DFT results

Within DD-PBE0 on HSE06 geometries, the Mn$_{\mathrm{Zn}}$ defect in B4 zinc monoxide (charge +1, spin 2, about Cs symmetry, nucleus: Zn with 4 O at 1.96 to 2.02 Å, 3.27 Å from the atom with the most spin, mean of 2 alike) (remark: the isotropic part lacks core polarization) is found to have an isotropic hyperfine coupling constant of ⁶⁷Zn of 1.07 MHz and an axial hyperfine parameter b(⁶⁷Zn) (where A∥ = a + 2b) of 0.14 MHz.

Within PBEsol on HSE06 geometries, P on O's site in InGaZnO4 (P2/m) (Ga and Zn ordered in rows, charge +2, spin 1/2, on the O site with 2 Ga and 2 Zn at a mean 2.03 Å, about C1 symmetry, nucleus: Zn with 3 O at 1.83 to 1.99 Å and 1 P at 2.30 Å, 2.3 Å from the atom with the most spin) (remark: this charge is never the stable one; the isotropic part lacks core polarization) is found to have an isotropic hyperfine coupling constant of ⁶⁷Zn of 26.1 MHz and an axial hyperfine parameter b(⁶⁷Zn) (where A∥ = a + 2b) of 12.1 MHz.